First-principles data

r2SCAN meta-GGA predicts that Zn3HgSe2Te2 in Cm has an electron effective mass of 0.08 electron masses.
HISS gives Mg2CaS3 in Immm, no. 71 (remark: doubtful) an electron effective mass of 0.41 electron masses.
optB88-vdW predicts that an atomically thin sheet of Y2CBr2 in R-3m, no. 166 (1 layer) has an electron effective mass of 0.34 electron masses.
DFT (PBEsol) gives Rh4Ti4AsP3 in P-43m, no. 215 an electron effective mass of 0.58 electron masses.